HSE06+D3(BJ) gives VTe2 [P-3m1] (+3.6% shear strain between [1-100] and [0001]) a net magnetization of 0.48 μ_B/atom.

N12 gives Al5P4Sb [I-4m2] a min. optical phonon freq. at Γ (imag. as negative) of 73.68 cm⁻¹.

TASK gives monoclinic CsRbI₂Se₆ [Pm, monoclinic] (remark: doubtful) a hole conductivity effective mass (directional harmonic mean) of 1.312 m₀.

MACE-MPA-0+D3(BJ) (machine-learned potential) predicts that monoclinic GaAl₃Mg₂O₈ [Cm, monoclinic] has a bulk modulus K of 209 GPa.

optB88-vdW gives tetragonal Hg₂SSe [I4₁/amd, tetragonal] (at 2 GPa) an atomic volume of 21.9 Å³ per atom.

HSE gives rhombohedral SnMo₃W₃Ge [R3, rhombohedral] (remark: doubtful: it includes the strain energy of another functional's geometry) a formation energy of 0.13 eV per atom.

GGA-PBEsol gives rhombohedral NaScS₂ [R-3m, rhombohedral] (in the unit cell of ScCuS₂) a min. optical phonon freq. at Γ (imag. as negative) of -179.9 cm⁻¹, an ε_∞ (isotropic average) of 5.898, a polarization-averaged long-wavelength refractive index of 2.429 and an extraordinary minus ordinary refractive index of -0.569.

PET-OMAD-S (machine-learned potential) predicts that Au3Ga [Pm-3m] has an atomic volume of 16.7 Å³ per atom.

MACE-MPA-0 (machine-learned potential) gives RbBaSrO6Br [R3m] an atomic volume of 18.0 Å³ per atom.

PET-MAD-S 1.6 (machine-learned potential) gives tetragonal SnGa₂CdAs₄ [I-42m, tetragonal] (remark: without LO-TO splitting) a maximum zone-center phonon frequency (no LO-TO splitting) of 240 cm⁻¹.

DSH+SOC predicts that NaSnIrH6 [P3m1] has a computed band-gap energy of 2.71 eV.

LDA predicts that rhombohedral CdHgSTe [R3m, rhombohedral] has a formation energy of -0.33 eV per atom.